Simulation summary

crystal  case  theory  remark  ¹⁷O quadrupole coupling C_Q (eQV_zz/h) [MHz]  asymmetry ηQ of the quadrupole coupling tensor
a-InGaZnO4 model prepared by cooling at 270 K/ps  O atom (bonded to 1 In and 3 Zn; 3.65 Å from the defect) at an O vacancy holding one H (charge +1; as H on metal; the missing O was bonded to 2 In and 2 Zn; nearest metals Zn at 1.7 Å, Zn at 2.0 Å, In at 2.1 Å, In at 3.0 Å and In at 3.5 Å)  r2SCAN  such values missed their lab check; a learned potential made the glass  2.90  0.49